DFT results

HSE run on GaAl3N4 (gallium aluminum nitride) in #31 finished: Nv*K* for holes (HSE06) = 1.9, HSE06 hole effective mass along the lightest direction = 0.47 m_e, largest eigenvalue of the HSE06 hole effective mass tensor = 3.02 m_e, minimum same-k energy spacing between the topmost valence band and the next near the valence band maximum in HSE06 = 0.05 eV, assured hole Fermi surface complexity factor (HSE06) = 1.9, assured m*_DOS,h (HSE06) = 1.63 m_e
HSE run on ZnInAsTe in #160 finished: Nv*K* for holes (HSE06) = 1.5, HSE06 hole effective mass along the lightest direction = 0.47 m_e, largest eigenvalue of the HSE06 hole effective mass tensor = 0.49 m_e, minimum same-k energy spacing between the topmost valence band and the next near the valence band maximum in HSE06 = 0.02 eV, assured hole Fermi surface complexity factor (HSE06) = 1.5, assured m*_DOS,h (HSE06) = 0.64 m_e
HSE run on Cd2OS in #122 finished: Nv*K* for holes (HSE06) = 1.4, HSE06 hole effective mass along the lightest direction = 0.52 m_e, largest eigenvalue of the HSE06 hole effective mass tensor = 1.82 m_e, minimum same-k energy spacing between the topmost valence band and the next near the valence band maximum in HSE06 = 0.13 eV, assured hole Fermi surface complexity factor (HSE06) = 1.4, assured m*_DOS,h (HSE06) = 1.26 m_e
HSE run on defect chalcopyrite CdAl2Se4 in I-4 finished: Nv*K* for holes (HSE06) = 2.1, HSE06 hole effective mass along the lightest direction = 1.31 m_e, largest eigenvalue of the HSE06 hole effective mass tensor = 1.38 m_e, minimum same-k energy spacing between the topmost valence band and the next near the valence band maximum in HSE06 = 0.02 eV, assured hole Fermi surface complexity factor (HSE06) = 1.9, assured m*_DOS,h (HSE06) = 1.94 m_e
HSE run on C4N6 in #64 finished: Nv*K* for holes (HSE06) = 1.0, HSE06 hole effective mass along the lightest direction = 2.22 m_e, largest eigenvalue of the HSE06 hole effective mass tensor = 10.58 m_e, minimum same-k energy spacing between the topmost valence band and the next near the valence band maximum in HSE06 = 0.00 eV, assured hole Fermi surface complexity factor (HSE06) = 1.0, assured m*_DOS,h (HSE06) = 3.68 m_e